With HSE06 on r²SCAN geometries, we obtain for a Zn atom (bonded to 4 O; 3.46 Å from the defect) at interstitial H (charge -1; as H on metal; nearest metals Zn at 1.6 Å, Zn at 1.8 Å, Zn at 3.0 Å, Zn at 3.0 Å and Zn at 3.2 Å) in amorphous gallium-zinc oxide (1:5 Ga:Zn) (remark: such values missed their lab check; a learned potential made the glass; usually not the lowest form at this charge) a QCC C_Q for Zn-67 of 22.6 MHz. With HSE06 on r²SCAN geometries, we obtain for a Zn atom (bonded to 4 O; 3.60 Å from the defect) at interstitial H (charge -1; as H on metal; nearest metals Ga at 1.7 Å, Zn at 1.7 Å, Ga at 2.6 Å, Zn at 2.9 Å and Zn at 3.3 Å) in amorphous Ga-Zn oxide (Ga:Zn = 1:2) (remark: such values missed their lab check; a learned potential made the glass; usually not the lowest form at this charge) a QCC C_Q for Zn-67 of -21.0 MHz. Calculations on a Zn atom (neighbours O at 1.87, 1.92, 2.11 and 2.17 Å; nearest metal Zn at 3.07 Å; 2.75 Å from the defect) at interstitial H (charge +1; as a hydroxyl; nearest metals Zn at 2.3 Å, Zn at 2.4 Å, Zn at 2.8 Å, Zn at 2.8 Å and Zn at 2.8 Å) in amorphous indium-zinc oxide (1:5 In:Zn) with r2SCAN (remark: such values missed their lab check; a learned potential made the glass; the sign means little, as η is near 1) yield a QCC C_Q for Zn-67 of -40.6 MHz and an asymmetry parameter of the nuclear quadrupole interaction of 0.93. Calculations on a Zn atom (bonded to 4 O at 1.98 to 2.04 Å) (the lower in coupling of 2 such) in amorphous indium-zinc oxide (1:2 In:Zn) (defect-free, quenched sample 7) with HSE06 on r²SCAN geometries (remark: such values missed their lab check; a learned potential made the glass) yield a QCC C_Q for Zn-67 of -14.8 MHz.